In single atom on free-standing 1L 1H-MoS2 with an opposite-face S divacancy at minimum separation, at 6% biaxial tensile strain by HSE06+rVV10 on r2SCAN+rVV10 geometries (remark: not checked against measurements; the saddle is unconfirmed; assumes that the spin changes freely; leaving the opening costs more) => cross-layer diffusion barrier starting at the landing site 0.16 eV, barrier to cross the sheet from its most stable binding site 1.12 eV
one F atom on free-standing monolayer h-BN with a Stone–Wales defect, relaxed defect asymmetric between its two sides, one designated the upper by rev-vdW-DF2 on r2SCAN+rVV10 geometries (remark: r2SCAN+rVV10 missed the one such barrier measured; bonds of the sheet break open; the atom heals the defect; partly strain, at r2SCAN+rVV10's lattice constant) => barrier to pass through the sheet from where it lands, from above 3.45 eV, ΔE‡ for passage from below, landing-site reference 3.45 eV, energy at the translocation transition state referenced to the gas-phase atom -0.07 eV, energy relative to ½ F2 at the transition state for passing through 1.11 eV, transmission transition-state energy referenced to the adsorbed atom on the undefected layer 2.01 eV
single Cr adatom on free-standing pristine monolayer 1H-WSe2 under 2% biaxial tensile strain by r2SCAN+rVV10 (remark: not checked against measurements; assumes that the spin changes freely) => cross-layer diffusion barrier starting at the landing site 1.46 eV
one Cl atom on free-standing monolayer 1H-WS2 with a double S vacancy spanning both faces at minimum separation by RPBE-D3(0) on r2SCAN+rVV10 geometries (remark: r2SCAN+rVV10 missed the one such barrier measured; bonds of the sheet break open; the atom probably desorbs more easily than it passes; partly strain, at r2SCAN+rVV10's lattice constant) => barrier height for translocation through the sheet starting from where it lands 3.96 eV
one Cs atom on free-standing monolayer 1H-MoS2 with a 21.8° tilt boundary of pentagons and heptagons, with S-S bonds by RPBE on r2SCAN+rVV10 geometries (remark: not checked against measurements) => cross-layer diffusion barrier starting at the landing site 10.26 eV
single Ta adatom on free-standing pristine monolayer 1H-WSe2 under 2% biaxial tensile strain by HSE06+rVV10 on r2SCAN+rVV10 geometries (remark: not checked against measurements; the top is a crossing of two electronic states; a trap on the path costs more to leave; assumes that the spin changes freely) => cross-layer diffusion barrier starting at the landing site 0.25 eV
one B atom on a free-standing hexagonal BN monolayer with one N atom and its three nearest neighbours removed and each of the 6 pore-edge atoms saturated by one H by r2SCAN+rVV10 (remark: r2SCAN+rVV10 missed the one such barrier measured; the atom falls into the opening, which then holds it; a hop in from further out wasn't calculated; leaving the opening costs more; changing places with one of the sheet's atoms may be far easier) => barrier height for translocation through the sheet starting from where it lands 0.00 eV
one Pt atom on free-standing pristine monolayer 1H-WSe2, at 4% biaxial tension by RPBE on r2SCAN+rVV10 geometries (remark: not checked against measurements; the top is a crossing of two electronic states; a trap on the path costs more to leave; assumes that the spin changes freely) => cross-layer diffusion barrier starting at the landing site 1.42 eV
one Zr atom on free-standing monolayer InSe with one Se vacancy in the upper face by r2SCAN+rVV10 (remark: not checked against measurements; from below, a trap on the path costs more to leave; leaving the opening costs more) => penetration barrier from above, relative to the landing site 0.81 eV, crossing barrier from the lower face to the upper face, with the landed adatom as initial state 0.67 eV
individual Sn atom on a free-standing 1H-MoTe2 membrane with a single-atom Mo vacancy by rev-vdW-DF2 on r2SCAN+rVV10 geometries (remark: not checked against measurements; a trap on the path costs more to leave; leaving the opening costs more) => cross-layer diffusion barrier starting at the landing site 0.63 eV
defect-free freestanding 1H-WS2 monolayer with one C atom on it by r2SCAN+rVV10 (remark: r2SCAN+rVV10 missed the one such barrier measured; a trap on the path costs more to leave; the top is a crossing of two spin states, not a saddle) => barrier height for translocation through the sheet starting from where it lands 0.97 eV
one Si atom on free-standing monolayer h-BN with a divacancy by HSE06-D3(BJ) on r2SCAN+rVV10 geometries (remark: r2SCAN+rVV10 missed the one such barrier measured; a trap on the path costs more to leave; only between two bound sites, not for getting free; leaving the opening costs more; partly strain, at r2SCAN+rVV10's lattice constant) => barrier height for translocation through the sheet starting from where it lands 0.33 eV